DFT results

Within harmonic transition-state theory on optB88-vdW//rev-vdW-DF2, the reaction MoF6* → MoF5* + F* on Mo(110) precovered with 5.3 H per nm² (1.12 nm² cell) (remark: the same calculation in rev-vdW-DF2 missed its lab check on clean surfaces' barriers; DFT didn't follow the whole path; the saddle is mainly another motion than the bond's breaking; may be too fast, as any rise to the separated fragments isn't counted; further bonds break past the saddle) is found to have a lg(k_fwd/s⁻¹) at 200 °C of 7.9, a lg(k_fwd/s⁻¹) at 300 °C of 8.6 and a lg(k_fwd/s⁻¹) at 400 °C of 9.1. Within harmonic transition-state theory on optB88-vdW//rev-vdW-DF2, the reaction CH3NC(CH2)NCH* → CH3NCCH2* + HCN* on Ru(10-11) (remark: the same calculation in rev-vdW-DF2 missed its lab check on barriers) is found to have a lg(k_fwd/s⁻¹) at 200 °C of 8.7, a lg(k_fwd/s⁻¹) at 300 °C of 9.5, a lg(k_fwd/s⁻¹) at 400 °C of 10.2 and a log10 of the reverse rate coefficient in s⁻¹ per surface site at 300 °C, for unit coverages of the reacting species of 0.0. the reaction BHCl2* → BHCl* + Cl* on Rh(211) was studied in harmonic transition-state theory on r²SCAN+rVV10//rev-vdW-DF2 (remark: the same calculation in rev-vdW-DF2 missed its lab check on barriers; the slab's lower magnetic state isn't used), where its lg(k_fwd/s⁻¹) at 200 °C equals 11.3, its lg(k_fwd/s⁻¹) at 300 °C equals 11.6, its lg(k_fwd/s⁻¹) at 400 °C equals 11.8, its log10 of the reverse rate coefficient in s⁻¹ per surface site at 300 °C, for unit coverages of the reacting species equals 0.8 and its log10 of the reactive sticking probability at 300 °C equals 0.0. Within harmonic transition-state theory on optB88-vdW//rev-vdW-DF2, CH₂CHCH* dissociation to CH₂CHC* + H* at the (211) surface of iridium (remark: the same calculation in rev-vdW-DF2 missed its lab check on barriers) is found to have a lg(k_fwd/s⁻¹) at 200 °C of 4.0, a lg(k_fwd/s⁻¹) at 300 °C of 5.6, a lg(k_fwd/s⁻¹) at 400 °C of 6.8 and a log10 of the reverse rate coefficient in s⁻¹ per surface site at 300 °C, for unit coverages of the reacting species of 3.2.